When lithium niobium bismuth oxide (Li2NbBiO6) [R3, no. 146] (+2% uniaxial deformation along [0001]) is calculated with DFT (LDA), the hole mass (harmonic mean over directions) is 1.871 m_e, the energy relative to the unstrained cell is 1.214 meV/atom and the uniaxial stress, positive in tension is 2.140 GPa. We ran DFT-PBEsol on Sr2Pb2ZrSnTi2O12 [I4mm, no. 107] (remark: doubtful) and found that its hole mass (harmonic mean over directions) is 1.530 m_e. When hafnium nickel silicide (HfNiSi) [F-43m, no. 216] (under biaxial strain of +3% in the (001) plane) is calculated with DFT (r2SCAN), the hole mass (harmonic mean over directions) is 0.513 m_e. We ran DFT-PBE on magnesium zinc oxide (Mg2Zn3O5) [Cm, no. 8] (remark: doubtful) and found that its hole mass (harmonic mean over directions) is 0.763 m_e.